{"compound": "sarrabusite (Pb5Cu(SeO3)4Cl4)", "method": "r2SCAN+U", "magnitude of the spin contribution to the copper magnetic moment in the presence of SOC [Bohr magnetons]": 0.72}
{"compound": "rhombohedral YCuAl4Ge2", "space_group": "R-3m, no. 166", "method": "DFT (r2SCAN)", "shear modulus G [GPa]": 63.2, "Young's modulus [GPa]": 154, "lateral contraction ratio ν": 0.22, "volumetric mass density [g/cm³]": 4.49, "K [GPa]": 89.8, "A^U": 0.18}
{"compound": "orthorhombic ordered Hf0.5Zr1.5Ni", "space_group": "Fmm2, no. 42", "method": "DFT (r2SCAN)", "average volume per atom [Å³/atom]": 18.1}
{"compound": "tetragonal Ca3Mn2O6", "space_group": "I4/mmm, no. 139", "method": "r2SCAN+U", "E(VB) − E(VB−1) in the spin channel of the valence-band maximum [eV]": 0.03}
{"compound": "trigonal CsAgSeBr6", "space_group": "P312, no. 149", "method": "r2SCAN+rVV10 shifted to the HSE06 gap", "ordinary-ray index of refraction at a wavelength of 589 nm": 2.40, "c-axis refractive index at 589 nm": 2.24}
{"compound": "Rb3(B12H12)At", "space_group": "R-3m", "method": "r2SCAN shifted to the HSE06 gap", "E_onset (direct absorption, α = 1/μm) [eV]": 5.37, "calculated onset–gap separation (E_onset − E_gap) [eV]": 0.12, "E_onset (direct absorption, α = 10/μm) [eV]": 6.26, "direct optical absorption coefficient α at λ = 589 nm [per μm]": 0.00, "maximum theoretical PV efficiency for a 0.5-micrometer-thick absorber (direct absorption only) [%]": 0.0}
{"compound": "monoclinic BaCa2SnBr8", "space_group": "P2/m, no. 10", "method": "r2SCAN+rVV10", "formation energy from the elements [eV/atom]": -1.93}
{"compound": "orthorhombic C2H8N6O2", "space_group": "Pna2_1, no. 33", "method": "r2SCAN+rVV10", "hole effective mass along b [m_e]": 9.6, "hole effective mass along [001] [m_e]": 20, "hole effective mass along [100] [m_e]": 45}